Crystal  Symmetry  System  Functional  Remark  Result
rutile WO2  P42/mnm  (101) surface, 9.4 Å film  rev-vdW-DF2  doubtful: it includes the strain energy of another functional's geometry  specific surface energy 1.35 J m-2
Rh3CuZn2  -  thin film exposing the (010) face, ~13 Å thick ({110} of the parent cubic lattice), outermost Cu replaced by Ag  r²SCAN  -  computed bandgap 0.00 eV
Cu2Si  P4/nmm  -  SCAN+rVV10  -  density of states within about 0.4 eV of the Fermi energy 0.306 states/eV per atom
Ba2CaWO6  C2/m  -  r²SCAN  -  a-axis lattice constant 10.30 angstrom; b-axis lattice constant 5.943 angstrom; lattice parameter c 5.978 angstrom; density ρ 6.617 g/cm3; ⟨dNN⟩ 2.133 angstrom; angle β between the conventional lattice vectors a and c 125.4 °
CaMgAl4  F-43m  Cd(Al) defect, doped with 3.12% cadmium  OFR2  -  density of states within about 0.4 eV of the Fermi energy 0.495 states/eV per atom
tetragonal CsAgCl2  -  -  r²SCAN  -  a-axis lattice constant 5.062 angstrom; lattice parameter c 9.858 angstrom
SnSe3(100) slab  P2_1/m  5.6 Å thin film  DFT-LDA  doubtful: it includes the strain energy of another functional's geometry  specific surface energy 0.21 J m-2
SrRhGa(100) slab  P4/nmm  17.4 Å thin film  HSE  -  work function Φ 2.74 eV
SrCr2P2  I4/mmm  -  PBEsol+DMFT  -  largest screened d-shell local moment in the paramagnetic phase 1.184 Bohr magnetons; highest instantaneous on-site magnetic moment of the d electrons 2.274 Bohr magnetons
Mn6CoGe  C2/m  -  MACE-MPA-0 (machine-learned potential)  -  average volume per atom 11.5 A^3/atom
monoclinic strontium orthosilicate  -  Pb(Si) defect, 1 of 4 replaced  HSE  -  computed maximum gap around the Fermi energy 3.999 eV; computed HOMO-LUMO gap 3.999 eV
Zr2TiN  P63/mmc  (11-20) surface, 7.9 Å film  HSE  doubtful: it includes the strain energy of another functional's geometry  specific surface energy 2.07 J m-2
HfTiNi2  R-3m  -  HSEsol  -  computed bandgap 0.00 eV
Zr3Co2PdAl3  P31m  Va(Zr)[0] defect, 27-atom cell, chemical potentials of the pure elements  PET-OMAD-S (machine-learned potential)  -  E_form 3.59 eV
Sr6SeTe5  C2/m  -  HSE  -  average distance from Sr to its 6 nearest neighbors 3.315 angstrom
Sr2ZnSb2(100) slab  Cmc2_1  9.2 Å thin film  r²SCAN  -  CBM depth below vacuum 2.83 eV
Sc4TiAs5  I4/m  -  GGA-PBEsol  -  incompressibility 99 GPa
Pd4In3Al(110) slab  P4/mmm  8.9 Å thin film  HSE  doubtful: it includes the strain energy of another functional's geometry  specific surface energy 0.97 J m-2
InSn  I41/amd  -  rVV10  doubtful  density of states within about 0.2 eV of the Fermi energy 0.485 states/eV per atom
CoPt2Ni  Pmm2  Va(Pt)[0] defect (next to 4 Co, 2 Ni and 6 Pt), 32-site supercell  r2SCAN+rVV10  -  density of states within about 0.4 eV of the Fermi energy 0.942 states/eV per atom; spin polarisation near the Fermi level -61.79 %; total spin magnetic moment of the cell 28.77 Bohr magnetons; maximum spin magnetic moment on a single atom 2.231 Bohr magnetons
HfTiSi(101) slab  P4/nmm  9.9 Å thin film  GGA-PBEsol  -  computed bandgap 0.00 eV
Cu2ZrS3  C2/m  -  GGA-PBEsol  -  G_VRH 23.87 GPa; isotropic Young's modulus in the Voigt–Reuss–Hill (VRH) scheme 63.33 GPa; Hill-averaged Poisson ratio 0.327; speed of sound (longitudinal, polycrystalline) 4.385 km s⁻¹; transverse elastic wave velocity in the polycrystal 2.225 km s⁻¹
Sr3RhC3P2N  Pm  -  HSE  -  computed bandgap 0.50 eV
CdSbI  P21/m  sheet, 2 layers  rVV10  -  ⟨dNN⟩ 2.856 angstrom; distance between the outermost atomic planes 19.05 angstrom; average layer spacing d_avg 10.71 angstrom